At the r²SCAN level, Gd3O4 [C2/m, No. 12] (remark: the magnetic order is undecided) shows a magnetic moment of 0.19 Bohr magnetons per atom.

At the r²SCAN level, YAsS [Pnma, No. 62] shows a magnetic moment of 0.00 Bohr magnetons per atom.

According to r2SCAN+rVV10, AgGa4P3Se2 [C2/c, No. 15] has a magnetic moment of 0.00 Bohr magnetons per atom.

According to r2SCAN+rVV10, AuRuF7 [P21/c, No. 14] has a magnetic moment of 0.00 Bohr magnetons per atom.

At the r²SCAN level, CuBe4N3 [R-3m] shows a magnetic moment of 0.00 Bohr magnetons per atom.

At the r²SCAN level, LaMoO3 [Pnma] shows a magnetic moment of 0.00 Bohr magnetons per atom.

At the HSE06+D3 level, AlTiSe3 [Cmc21, No. 36] (remark: the magnetic order is undecided) shows a magnetic moment of 0.20 Bohr magnetons per atom.

According to r²SCAN, Y2Zn2TaN5 [Pm] has a magnetic moment of 0.00 Bohr magnetons per atom.